First-principles data

Calculations on cubic CuBr (110) grown on cubic ZnSe (110) with r²SCAN+rVV10 (remark: not checked against measurements) yield a valence band step from ZnSe to CuBr of 1.01 eV and a conduction band step from ZnSe to CuBr of 0.10 eV. With r²SCAN+rVV10 with HSE06 band edges, we obtain for monoclinic SrBi2O4 (100) grown on SiO2 (100) (I-42d) a valence band step from SiO2 to SrBi2O4 of 2.49 eV and a conduction band step from SiO2 to SrBi2O4 of -1.80 eV. Calculations on amorphous SiO2/largely crystalline HfO2 with a layer of La-Ra oxide containing 50% La and 50% Ra with r²SCAN (remark: a learned potential made the glass) yield a threshold voltage shift of -1.103 V, an increase in stack thickness of 3.382 Å and a ΔE per cation vs. crystalline oxide of -0.840 eV. Calculations on ErH2 on AlAs(110) with r²SCAN yield an interfacial energy per unit area (γ_int) of 0.32 J/m². Calculations on cubic InSb (110) covered by TiSi2 (111) (Fddd) with r²SCAN+rVV10 with HSE06 band edges (remark: this method failed a lab check: a barrier's change between two metals on one substrate) yield an n-type Schottky barrier height of -0.25 eV and a p-type Schottky barrier height of 0.34 eV. Calculations on Na (110)/LiTaO3 (10−10) with r²SCAN+rVV10 yield a metal–substrate distance of 1.16 Å. Calculations on the Ga0.875Al0.125P/Ga0.875In0.125P heterojunction on a (001) Ga0.875Al0.125P substrate with HSE06 + SOC yield a conduction band step from Ga0.875Al0.125P to Ga0.875In0.125P of 0.020 eV, a valence band step from Ga0.875In0.125P to Ga0.875Al0.125P of -0.144 eV, a theoretical bandgap of Ga0.875Al0.125P of 2.239 eV and a theoretical bandgap of Ga0.875In0.125P of 2.114 eV. Calculations on NiGe(101)/Ge(111) interface with As substituted for Ge (1.79·10¹⁴ at./cm²) with HSE (remark: a coarse k-mesh; a lone dopant may differ; an idealized interface; the same calculation in r2SCAN failed its lab check) yield a change in electron barrier height upon doping of 0.04 eV. Calculations on the InAs/Ga0.9375In0.0625Sb heterojunction on a (001) Ga0.9375In0.0625Sb substrate with HSE06 + SOC yield a conduction band step from InAs to Ga0.9375In0.0625Sb of 0.796 eV, a valence band step from Ga0.9375In0.0625Sb to InAs of -0.542 eV, a theoretical bandgap of InAs of 0.223 eV and a theoretical bandgap of Ga0.9375In0.0625Sb of 0.478 eV. With HSE06 + SOC, we obtain for the AlP0.9375As0.0625/Ga0.75Al0.25P heterojunction on a (110) AlP substrate a conduction band step from AlP0.9375As0.0625 to Ga0.75Al0.25P of 0.447 eV, a valence band step from Ga0.75Al0.25P to AlP0.9375As0.0625 of -0.403 eV, a theoretical bandgap of AlP0.9375As0.0625 of 2.183 eV and a theoretical bandgap of Ga0.75Al0.25P of 2.227 eV. Calculations on Pd2Ge on H-terminated diamond(001) with r²SCAN with HSE06 band edges (remark: this method failed its lab check) yield an n-type Schottky barrier height of 4.92 eV and a p-type Schottky barrier height of 0.38 eV. Calculations on Cr (110)/Y2O3 (110) with r²SCAN+rVV10 (remark: this method failed a lab check: a work of adhesion's change between two substrates) yield a W_sep of 1.39 J/m², an effective work of adhesion min(W_sep, 2γ_metal) of 1.39 J/m² and an equilibrium contact angle of 124 deg. Calculations on YRh5 on AlGaN2(000-1) with r²SCAN with HSE06 band edges (remark: this method failed its lab check) yield an n-type Schottky barrier height of 1.73 eV and a p-type Schottky barrier height of 2.45 eV. Calculations on amorphous SiO2/largely crystalline HfO2 with a layer of Mg-V oxide containing 75% Mg and 25% V with r²SCAN (remark: a learned potential made the glass) yield a threshold voltage shift of -0.298 V, an increase in stack thickness of 2.009 Å and a ΔE per cation vs. crystalline oxide of -0.011 eV. Calculations on Mg (0001)/TiC (001) with r²SCAN+rVV10 yield a W_sep of 1.72 J/m², an effective work of adhesion min(W_sep, 2γ_metal) of 1.33 J/m², an equilibrium contact angle of 0 deg and a metal–substrate distance of 2.02 Å. Experimentally, Mg on TiC has a work of adhesion of 0.416 J/m² (ceramic, 1023 K, liquid metal, from contact angle and surface tension, sessile drop). Calculations on P-3m1 CaMg2As2(10-11) on R3m KNO3(11-20) with r²SCAN+rVV10 yield a W_sep of 0.47 J/m², a shortest interfacial contact distance of 2.11 Å and an interfacial dipole shift of 0.81 eV. Calculations on Cu (001)/polar orthorhombic hafnia-structured ZrO2 (210) with r²SCAN+rVV10 with HSE06 band edges yield an n-type Schottky barrier height of 2.07 eV. Experimentally, Cu on ZrO2 has a Schottky barrier for electrons of 3.25 eV (ALD film on (100) Si, internal photoemission). Calculations on an InSe (0001) (P63/mmc)/tetragonal AlInP2 (100) [zincblende (110)] junction with r²SCAN+rVV10 yield a W_sep of 0.21 J/m², a shortest interfacial contact distance of 3.38 Å and an interfacial dipole shift of -0.06 eV. Calculations on P-4m2 Si3Ge(110) [diamond structure (100)] on Cmc21 SrBi2Ta2O9(100) with r²SCAN+rVV10 yield a W_sep of 3.17 J/m², a shortest interfacial contact distance of 1.64 Å and an interfacial dipole shift of 2.31 eV. With r²SCAN+rVV10, we obtain for Fd-3m LiGa(110) on Pnma Ca2Si(011) (remark: this method failed a lab check: work of separation) a W_sep of 1.31 J/m². With r²SCAN+rVV10, we obtain for a hexagonal Zr (0001)/cubic CuCl (110) junction (remark: this method failed a lab check: work of separation) a W_sep of 2.52 J/m². Calculations on monolayer WSSe (S side down) on NbSe2 with r²SCAN+rVV10 with HSE06 band edges (remark: this method failed a lab check: a barrier's change between two contacts, against spectra) yield an n-type Schottky barrier height of 1.451 eV and a p-type Schottky barrier height of 0.479 eV. With r²SCAN with HSE06 band edges, we obtain for Ru/SiGe (110) an n-type Schottky barrier height of 0.78 eV and a p-type Schottky barrier height of 0.26 eV. Calculations on a trigonal IrGe4 (0001)/antifluorite K2S (111) junction with r²SCAN+rVV10 (remark: this method failed a lab check: work of separation) yield a W_sep of 0.52 J/m². With r²SCAN+rVV10, we obtain for a cubic LaRh2 (100)/tetragonal LaCuOS (001) junction a shortest interfacial contact distance of 2.37 Å and an interfacial dipole shift of -1.46 eV. With r²SCAN, we obtain for interfacial Sn occupying an Ge-or-Si site in the PtSi(110)/Si0.5Ge0.5(111) contact (1.25·10¹⁴ at./cm²) (remark: an idealized interface; this method failed its lab check) a dopant energy on the Si sublattice deep inside Si0.5Ge0.5, relative to the primary interface site of 0.40 eV, a dopant energy on the Ge sublattice deep inside Si0.5Ge0.5, relative to the primary interface site of 0.43 eV, an E(Si site, 6th atomic layer of Si0.5Ge0.5) − E(main interface site) of 0.37 eV, an E_rel (replacing Si, Si0.5Ge0.5 atomic layer 3, ref. main interface site) of 0.21 eV, a relative energy when substituting for Ge in the first Si0.5Ge0.5 atomic layer (main interface site = 0) of 0.16 eV and a relative energy when substituting for Si in the first Si0.5Ge0.5 atomic layer (main interface site = 0) of 0.12 eV. With r²SCAN+rVV10, we obtain for a tetragonal ZnGeAs2 (110)/tetragonal AlInP2 (100) [zincblende (110)] junction a W_sep of 1.89 J/m², a shortest interfacial contact distance of 2.33 Å and a potential step due to the interface dipole of 0.02 eV. With r²SCAN+rVV10, we obtain for Pb(001) on HfO2(101) (tetragonal zirconia structure) a metal–substrate distance of 2.56 Å. Calculations on the NiAl (110)/Bi2Se3 monolayer contact with r²SCAN+rVV10 (remark: the sheet didn't stay whole) yield an unrelaxed work of separation W_sep of 1.722 J/m², an interlayer spacing at the contact of 2.124 Å, a WF of the contact of 4.909 eV and a vacuum-level shift ΔE_vac upon sheet adsorption of -0.138 eV. Calculations on a monoclinic Nb2Se (001)/bcc Mo (110) junction with r²SCAN+rVV10 yield a W_sep of 2.63 J/m², a shortest interfacial contact distance of 2.54 Å and a contact potential across the interface of -1.04 eV. With r²SCAN, we obtain for Te in place of Ge or Si at the interface of Si0.5Ge0.5 on Ge(001) (0.78×10¹⁴ per cm²) (remark: the alloy is an ordered stand-in) an interface segregation energy E_seg with respect to bulk Ge of -0.16 eV and a ΔE_seg (Si0.5Ge0.5 bulk → interface) of 0.11 eV. With r²SCAN+rVV10 with HSE06 band edges, we obtain for apatite Ca5P3O12F (11-20) grown on tetragonal Ca3BN3 (100) a valence band step from Ca3BN3 to Ca5P3O12F of -4.63 eV and a conduction band step from Ca3BN3 to Ca5P3O12F of 1.63 eV.